Crystal, Space group, Case, experimental value, Functional, Remark, Result
Ag2PdLiZr8, "I4/mmm, tetragonal", +3% shear strain between [100] and [001], -, GGA-PBEsol, -, calculated energy gap 0.00 eV
RuLaSi, "P4/nmm, tetragonal", -, -, GGA-PBEsol, -, stiffness matrix element C33 86.39 GPa; stiffness matrix element C44 22.50 GPa; Hill-averaged Poisson ratio 0.273; aggregate compressional wave velocity VP 4.373 km s⁻¹; shear sound speed (polycrystalline) 2.445 km s⁻¹; elastic Debye temperature θD 294.9 K
Au2KRbSeS, "Amm2, orthorhombic", -, -, r²SCAN, -, mean clamped-ion dielectric constant 4.349; long-wavelength index of refraction (isotropic average) 2.085
Cr2O3, "R-3c, rhombohedral", -, "ordered moment = 2.8 μB (corundum, for Cr, neutron diffraction)", r²SCAN+SOC, not the ground state, maximum atom-resolved spin moment 2.932 μB; maximum on-site orbital magnetic moment (absolute value) 0.022 μB